Computed values

## zinc-blende GeSi (F-43m)
DFT (r2SCAN) results
mean atomic volume: 21.3 A^3/atom

## Hf2SSe2SnTe3 (P1)
rVV10 results
mean nearest-neighbour (NN) distance of tellurium for a coordination number of 3: 2.963 angstrom

## AlNaS2 (P-3m1)
DFT (PBEsol) results
mean atomic volume: 17.8 A^3/atom

## Hf3N4Ta (Pmm2), +2.25% strain applied along the [100] axis
DFT (LDA) results
D(E) averaged from about 0.2 eV below to about 0.2 eV above EF: 0.315 states/eV per atom

## Se4SnY2 (C2/m)
hybrid DFT (HSE06) results
calculated band gap: 1.31 eV

## NaBO2 (sodium metaborate) (I-42d)
MACE-MPA-0 (machine-learned potential) results
lowest Γ-point phonon frequency excluding acoustic modes (imaginary reported as negative): 146.5 cm-1

## Mn3MoNb3Ta3W2 (Imm2)
DFT (PBEsol) results
E_form: -0.10 eV/atom

## CaMnP2Rh (I-4m2), -1% strain applied along the [100] axis
DFT (PBEsol) results
calculated band gap: 0.00 eV

## LiSTeY (P3m1)
HISS results
Debye temperature ΘD from the average sound velocity: 241.7 K

## Au2BrClSe2 (P1)
DD-RSH-CAM results
calculated band gap: 1.20 eV

## r-BN (R3m), at 1.5 GPa
rev-vdW-DF2 results
lowest Γ-point phonon frequency excluding acoustic modes (imaginary reported as negative): 732.3 cm-1
mean phonon thermal conductivity κph at a temperature of 300 K: 279.6 W/mK
in-plane (⊥ c) lattice thermal conductivity at 300 K: 413.0 W/mK
directionally averaged lattice thermal conductivity at 300 K without isotope scattering: 330.8 W/mK
experiment: BN (h-BN, P63/mmc) at ambient pressure: thermal conductivity = 602 W/(m K) (in the basal plane, 298 K, trilayer, uncertainty 247); BN (zinc blende, F-43m) at ambient pressure: thermal conductivity = 7.4 W/(cm K), or 740 W/(m K) (300 K, highest experimentally achieved)

## Ge2PbTe3 (Cm), under biaxial strain of +1% in the (001) plane
SevenNet-0 (machine-learned potential) results
remark: doubtful: it relaxed to a cell whose proportions differ from the given one's by over 8%
mean atomic volume: 31.1 A^3/atom